Calculated properties

- ordered Mg0.25Zn0.75O in Cm, monoclinic, Zn_Mg, under the most favorable growth conditions for the defect: r²SCAN with HSE06 band edges (remark: Its formation energy is below zero at every Fermi level, so either the crystal takes up this defect in bulk, or a competing phase that would limit it isn't listed) formation energy at the VBM for charge state 0 -0.11 eV